{"compound": "TaMo3Se4Te4", "space_group": "Cm", "method": "r²SCAN+rVV10", "density of states within about 0.4 eV of the Fermi level [states/eV per atom]": 0.325}
{"compound": "rhombohedral Mn2Fe5Co", "space_group": "R3m", "system": "Ni on the Fe site (Ni_Fe) (site 5 of 5), x_Ni = 20%", "method": "GGA-PBEsol", "density of states within about 0.4 eV of the Fermi level [states/eV per atom]": 1.583}
{"compound": "monoclinic Ta2W2Se7Te", "space_group": "Pm", "system": "neutral Te-on-Ta antisite (Te_Ta) (next to 6 Se), 24 atoms/cell", "method": "rVV10", "density of states within about 0.4 eV of the Fermi level [states/eV per atom]": 0.479}
{"compound": "FeSi2", "space_group": "P4/mmm", "system": "Zr substituting for Fe, 1 in 8", "method": "LDA", "density of states within about 0.4 eV of the Fermi level [states/eV per atom]": 0.565, "spin polarisation near the Fermi level [%]": 4.04, "net spin moment of the cell [μB]": 1.669, "largest spin moment on one atom [μB]": 0.244}
{"compound": "tetragonal Ca2AgAl7", "space_group": "P-4m2", "method": "r²SCAN", "density of states within about 0.4 eV of the Fermi level [states/eV per atom]": 0.234}
{"compound": "4H(b)-TaSe2", "method": "MS-PBEl", "density of states within about 0.4 eV of the Fermi level [states/eV per atom]": 0.532}
{"compound": "trigonal Ti5TaAl2C4", "space_group": "P-3m1", "system": "neutral Ta monovacancy (V_Ta), 48 atoms/cell", "method": "LDA", "density of states within about 0.4 eV of the Fermi level [states/eV per atom]": 0.306}
{"compound": "monoclinic Fe6CoPtNi4", "space_group": "Cm", "system": "neutral Fe monovacancy (V_Fe) (site 6 of 6), 36 atoms/cell", "method": "HSE", "remark": "doubtful: the cells may be in different spin or electronic states, so their differences needn't come from the stated change", "density of states within about 0.4 eV of the Fermi level [states/eV per atom]": 0.345, "spin polarisation near the Fermi level [%]": -37.14, "net spin moment of the cell [μB]": 68.27, "largest spin moment on one atom [μB]": 3.415}
{"compound": "tetragonal Ti2Ag", "space_group": "I4/mmm", "system": "Sn on the Ti site (Sn_Ti), substitution level 1/18", "method": "LDA", "density of states within about 0.4 eV of the Fermi level [states/eV per atom]": 0.843}
{"compound": "Ti4TaGe3", "space_group": "I4/mcm", "system": "neutral Ti vacancy, 32-atom cell", "method": "HSE", "density of states within about 0.4 eV of the Fermi level [states/eV per atom]": 0.513}
{"compound": "tetragonal NbPd6Zn", "space_group": "P4/mmm", "system": "neutral Nb monovacancy (V_Nb), 32 atoms/cell", "method": "r²SCAN+rVV10", "density of states within about 0.4 eV of the Fermi level [states/eV per atom]": 0.737}
{"compound": "Ni4AgAl5", "space_group": "P4/mmm", "method": "GGA-PBEsol", "density of states within about 0.4 eV of the Fermi level [states/eV per atom]": 0.359}
{"compound": "D019 Fe3Sn", "space_group": "P63/mmc", "system": "In on the Fe site (In_Fe), substitution level 1/18", "method": "optB88-vdW", "density of states within about 0.4 eV of the Fermi level [states/eV per atom]": 0.805, "spin polarisation near the Fermi level [%]": -28.36, "net spin moment of the cell [μB]": 39.59, "largest spin moment on one atom [μB]": 2.417}
{"compound": "tetragonal ZrIrGa5", "space_group": "P4/mmm", "system": "Hf on the Zr site (Hf_Zr), substitution level 1/4", "method": "OFR2", "density of states within about 0.4 eV of the Fermi level [states/eV per atom]": 0.366}
{"compound": "trigonal TaSi2", "space_group": "P3212", "system": "Pb on the Si site (Pb_Si), substitution level 1/18", "method": "r²SCAN+SOC", "density of states within about 0.4 eV of the Fermi level [states/eV per atom]": 0.283}
{"compound": "W2Mo2GeSi7", "space_group": "Cm", "system": "neutral Mo vacancy, 36-atom cell", "method": "GGA-PBEsol", "density of states within about 0.4 eV of the Fermi level [states/eV per atom]": 0.138}
{"compound": "rhombohedral Ag2CuAl2", "space_group": "R-3m", "system": "neutral Cu self-interstitial (Cu_i), 35 atoms/cell", "method": "SOGGA", "remark": "doubtful: the cells may differ in a second way, such as a distortion that only some of them made, so their differences needn't come from the stated change", "density of states within about 0.4 eV of the Fermi level [states/eV per atom]": 0.275}
{"compound": "T′-La2CuO4", "space_group": "I4/mmm", "system": "Br substituting for O (4-fold site), 12.5% Br", "method": "HSE12s", "density of states within about 0.4 eV of the Fermi level [states/eV per atom]": 0.177}
{"compound": "MnAu4Al2", "space_group": "I4/mmm", "system": "Cu substituting for Mn, 1 in 4", "method": "WC", "density of states within about 0.4 eV of the Fermi level [states/eV per atom]": 0.399, "spin polarisation near the Fermi level [%]": -3.91, "net spin moment of the cell [μB]": 3.221, "largest spin moment on one atom [μB]": 3.486}
{"compound": "monoclinic Zr5Ta3C4", "space_group": "Cm", "method": "LDA", "density of states within about 0.4 eV of the Fermi level [states/eV per atom]": 0.579}
{"compound": "orthorhombic AgCuIn4", "space_group": "Fmmm", "method": "r²SCAN+D3(BJ)-ATM", "density of states within about 0.4 eV of the Fermi level [states/eV per atom]": 0.337}
{"compound": "antiperovskite MgCo3C", "system": "Cu on the Mg site (Cu_Mg), x_Cu = 12.5%", "method": "MGGAC", "density of states within about 0.4 eV of the Fermi level [states/eV per atom]": 0.624, "spin polarisation near the Fermi level [%]": -48.29, "net spin moment of the cell [μB]": 31.85, "largest spin moment on one atom [μB]": 1.533}
{"compound": "tetragonal GdPt2Si2", "space_group": "P4/nmm", "system": "Co on the Pt site (Co_Pt) (5-fold site), x_Co = 25%", "method": "HISS", "remark": "doubtful: the cells may be in different spin or electronic states, so their differences needn't come from the stated change", "density of states within about 0.4 eV of the Fermi level [states/eV per atom]": 0.336, "spin polarisation near the Fermi level [%]": 8.84, "net spin moment of the cell [μB]": 14.8}
{"compound": "triclinic BaPd2SnSb", "space_group": "P-1", "method": "HSE", "density of states within about 0.4 eV of the Fermi level [states/eV per atom]": 0.420}